Bi2Zn2Ca (C2/m, No. 12) by HSE12s → V/N 27.9 Å³ per atom
strontium hexafluorozirconate (Fm-3m, No. 225) by DFT (LDA) → V/N 20.7 Å³ per atom